formula	space group	case	theory	density of states within about 0.2 eV of the Fermi level [states/eV per atom]
TiW3	R-3m, No. 166	(0001) facet, 4.6-Å-thick slab	PBEsol	1.365
ScZr2In3	Cmmm, No. 65	-	vdW-DF-cx	0.803